Calculated properties

MgRhIn2 (Cmcm), (001)-oriented surface, 12.6 Å film by HSEsol => calculated band-gap energy 0.00 eV
HfTi3Ni4Si4 (P-43m) by GW (G₀W₀@PBEsol) => calculated band-gap energy 1.06 eV
MoSTe (Imm2) by HSE06 => calculated band-gap energy 1.23 eV
YGa3N4 (Pmm2) by r²SCAN => calculated band-gap energy 1.77 eV